We ran r2SCAN+rVV10 on a gain peak (mostly the bend of OH bonded to two Al and Hf) in the infrared difference spectrum (after less before, reacting groups only, field normal to the surface, 20 cm-1 line width) of the step O-H* + HfCl4 → O-HfCl3* + HCl on hydroxylated α-Al2O3(0001), with 15.3 bridging OH per nm² (1.4 nm² cell) (remark: not checked against measurements; the product may have lower forms) and found that its gain in integrated IR intensity per cell, taken as that of one line of matching height is 98 km/mol. When the gas-phase dissociative electron attachment e⁻ + V(NEtMe)3 → V(NEtMe)2 + NEtMe⁻ is calculated with B2GP-PLYP-D3(BJ)//ωB97X-D3(BJ) (remark: not checked against measurements), the thermochemical reaction threshold ΔE(0 K) is 2.63 eV. We ran scalar-relativistic PBE0 on a free pair of neutral argon and hafnium atoms (lowest-energy electronic solution found, classical scattering integral over the repulsive part of the pair potential, energy as E_CM) (remark: not checked against measurements) and found that its σ_m at 100 eV is 4.33 Å², its σ_m at 300 eV is 2.60 Å², its σ_m at 1000 eV is 1.37 Å² and its σ_m at 3000 eV is 0.711 Å². When AlH2(CH3CH(CH3)O)* on Al-terminated Al3Ti(110) is calculated with detailed balance with unit sticking on RPBE//rev-vdW-DF2 (remark: the same calculation in rev-vdW-DF2 missed its lab check on binding energies), the log₁₀ of the desorption rate coefficient in s⁻¹ at 200 °C is 2.3, the log₁₀ of the desorption rate coefficient in s⁻¹ at 300 °C is 5.1 and the log₁₀ of the desorption rate coefficient in s⁻¹ at 400 °C is 7.0.